We ran optB88-vdW on monoclinic TaSnSe$_{2}$S$_{2}$ (space group Pm) and found that its N(E) within ~0.2 eV of E$_{F}$ is 0.387 states/eV per atom.
We ran r²SCAN+D3(BJ) on fcc Au and found that its N(E) within ~0.2 eV of E$_{F}$ is 0.263 states/eV per atom and its average Fermi velocity is 14.47 10⁵ m/s.
We ran DFT (r2SCAN) on the (100) surface of TaVN2 (space group Imm2) (5.7 Å film) and found that its N(E) within ~0.2 eV of E$_{F}$ is 0.736 states/eV per atom.
We ran DFT-PBEsol on the (0 1 0) monoclinic MoAg surface (space group P2$_{1}$/m) (d$_{slab}$ = 10.2 Å) and found that its N(E) within ~0.2 eV of E$_{F}$ is 0.656 states/eV per atom.